Simulation summary

| crystal | case | method | remark | result |
|---|---|---|---|---|
| C-type yttrium oxide | Bi incorporated on the Y sublattice (Bi_Y), charge +1, spin 1/2, on the Y site with 6 O at a mean 2.28 Å, about S6 symmetry | HSE06 | this charge is never the stable one | total bismuth spin population 0.18 electrons; total oxygen spin population 0.80 electrons; total yttrium spin population 0.02 electrons |
| silicon | defect pair of a substitutional Bi atom and a substitutional C atom (Bi_Si–C_Si), charge 0, spin 1/2, about C3v symmetry | r²SCAN on HSE06 geometries | - | total bismuth spin population 0.06 electrons; total carbon spin population 0.30 electrons; total silicon spin population 0.64 electrons |